At the HSE06 on r2SCAN geometries level, a Zn atom (bonded to 3 O; to 4 O without the defect; 2.99 Å from the defect) at interstitial H (charge -1; as a hydroxyl; nearest metals Ga at 2.4 Å, Zn at 2.5 Å, Ga at 2.6 Å, Zn at 2.6 Å and Zn at 3.0 Å) in InGaZnO₄ (amorphous, low density, 5.24 g/cm³) (remark: such values missed their lab check; a learned potential made the glass; metals trap two of the electrons, and in HSE06 such forms are almost never as stable as charge +1; includes a lasting rearrangement of the glass) shows a quadrupole coupling C_Q of ⁶⁷Zn of -13.6 MHz.
According to r2SCAN, a Zn atom (bonded to 3 O; to 4 O without the defect; 2.36 Å from the defect) at an O vacancy holding one H (charge -1; as H on metal; the missing O was bonded to 1 In, 1 Ga and 1 Zn; nearest metals Ga at 2.1 Å, Zn at 2.3 Å, Zn at 3.1 Å, In at 3.4 Å and Zn at 3.5 Å) in amorphous phase of In-Ga-Zn-O with 1:3:6 cation stoichiometry (remark: such values missed their lab check; a learned potential made the glass; it may ionize in a larger cell; metals trap two of the electrons, and in HSE06 such forms are almost never as stable as charge +1) has a quadrupole coupling C_Q of ⁶⁷Zn of 48.5 MHz and a field-gradient asymmetry η of 0.42.
According to LAK on r2SCAN geometries, a Zn atom (bonded to 4 O at 1.95 to 2.10 Å) in amorphous phase of In-Ga-Zn-O with 3:1:2 cation stoichiometry (quenched sample no. 3, free of defects) (remark: such values missed their lab check; a learned potential made the glass) has a quadrupole coupling C_Q of ⁶⁷Zn of 28.5 MHz.
At the r2SCAN level, a Zn atom (bonded to 4 O at 1.89 to 1.99 Å) (the lower in coupling of 2 such) in amorphous phase of In-Ga-Zn-O with 5:1:6 cation stoichiometry (quenched sample no. 3, free of defects) (remark: such values missed their lab check; a learned potential made the glass) shows a quadrupole coupling C_Q of ⁶⁷Zn of -18.3 MHz and a field-gradient asymmetry η of 0.78.
At the r2SCAN level, a Zn atom (bonded to 4 O at 1.95 to 2.05 Å) in amorphous phase of In-Ga-Zn-O with 2:2:1 cation stoichiometry (quenched sample no. 8, free of defects) (remark: such values missed their lab check; a learned potential made the glass) shows a quadrupole coupling C_Q of ⁶⁷Zn of -11.9 MHz and a field-gradient asymmetry η of 0.70.
According to HSE06 on r2SCAN geometries, a Zn atom (bonded to 4 O at 1.96 to 2.10 Å) in amorphous In-Ga-Zn oxide (In:Ga:Zn = 4:1:1) (defect-free, quenched sample 2) (remark: such values missed their lab check; a learned potential made the glass) has a quadrupole coupling C_Q of ⁶⁷Zn of 46.8 MHz.
At the HSE06 on r2SCAN geometries level, a Zn atom (bonded to 5 O; 2.55 Å from the defect) at interstitial H (charge +1; as a hydroxyl; nearest metals Ga at 2.4 Å, Zn at 2.5 Å, Ga at 3.1 Å, In at 3.2 Å and Zn at 3.7 Å) in amorphous phase of In-Ga-Zn-O with 3:2:1 cation stoichiometry (remark: such values missed their lab check; a learned potential made the glass) shows a quadrupole coupling C_Q of ⁶⁷Zn of 19.2 MHz.